Task: estimate the DFT-PBEsol result for randomly placed Cu atoms on Ru sites in Ru in P63/mmc (12.0 per 100 lattice sites).
Answer: minimum Cu–Cu nearest-neighbor distance 2.54 Å, minimum interatomic distance r_min for Cu-Ru pairs 2.58 Å and minimum Ru–Ru nearest-neighbor distance 2.56 Å